DFT results

Formula & Space group & Method & r2SCAN high-frequency relative permittivity \\
\hline
TlAgSb$_{2}$Te$_{4}$ & R$\bar{3}$m, No. 166 & r2SCAN & 31.90 \\
SrPbI$_{4}$ (strontium lead iodide) & P2/c, No. 13 & r2SCAN & 4.75 \\